compound; space group; case; functional; remark; log₁₀ solubility of S (S/host atomic ratio) at 800 °C
Ta; Im-3m; S trapped at a vacancy, vacancies in equilibrium, under 1 bar each of H2S and H2, if no compound forms; r2SCAN+rVV10 on rescaled r2SCAN geometries; "not checked against measurements; beyond the dilute limit, so only a formal value"; -1.6